Computed values

When the dissociation of Ir(cyclo[C(CH2)CHCHCHCH])(COD)* into Ir(COD)* and cyclo[C(CH2)CHCHCHCH]* on the Ir(100) surface (cod: 1,5-cyclooctadiene) is calculated with rev-vdW-DF2, the length of the breaking Ir-C bond in the transition state is 2.79 Å, the modulus of the imaginary harmonic frequency of the transition structure on a rigid slab is 139 cm^-1, the Q_ads^TS (Bader, net) is 0.03 e and the zero-point vibrational energy correction to the forward reaction barrier is 0.05 eV.